| Formula | Space group | Theory | Energy of formation [eV per atom] |
|---|---|---|---|
| MgNb3O6 | C2/m | r2SCAN | -2.71 |
| CuMnP | P4/nmm | r2SCAN+rVV10 | -0.38 |
| RbNbO3 | Pm-3m | r2SCAN | -2.68 |
| cesium trichlorochromate(II) | P2_1/c | r2SCAN+rVV10 | -1.85 |
| AlMnI5 | C2/c | r2SCAN+U+rVV10 | -0.74 |
| NaBaSb | P-62m | r2SCAN | -1.07 |
| Co4Mn3Ge | Im-3m | r2SCAN | -0.18 |
| (C8H12N2)(Br2) | Immm | r2SCAN+D4 | -0.09 |